compound	space group	system	theory	remark	result
NiSi	Pnma, no. 62	Br_i center, most stable site, Br takes a site of Si and pushes that atom out, Br next to 6 Ni and 3 Si, one Si atom moved from its own site to a site of Ni, host Ni displaced off the lattice sites	DFT (r2SCAN)	rough, from a coarse k-mesh	relaxation volume 27.7 Å3
Ga2O3 in the amorphous state	-	O atom (neighbours Ga at 1.83 Å (which has 4 O), Ga at 1.94 Å (5 O), Ga at 2.09 Å (5 O); 1.63 Å from the defect) at an O vacancy (charge +2; the missing O was bonded to 3 Ga; nearest metals Ga at 1.9 Å, Ga at 1.9 Å, Ga at 2.0 Å, Ga at 3.1 Å and Ga at 3.2 Å)	HSE06 on r²SCAN geometries	such values missed their lab check; a learned potential made the glass	¹⁷O quadrupolar coupling constant C_Q 4.97 MHz; asymmetry parameter of the nuclear quadrupole interaction 0.20